First-principles data

We ran r²SCAN on a Ga atom (bonded to 4 O; 3.44 Å from the defect) at an O vacancy holding one H (charge +1; as H on metal; the missing O was bonded to 3 In and 1 Zn; nearest metals Zn at 1.9 Å, In at 2.0 Å, In at 2.4 Å, In at 2.4 Å and Ga at 3.5 Å) in InGaZnO4 in the amorphous phase (remark: not checked against measurements; a learned potential made the glass; without the cell's charged background, about 0.2 eV higher per unit of positive charge; with the core hole its sign may differ) and found that its initial-state ΔBE(Ga 1s) vs. the Ga mean in the defect-free film is 0.40 eV and its initial-state contribution to the Ga 1s binding energy shift, referenced to the same atom with no defect present is 0.02 eV.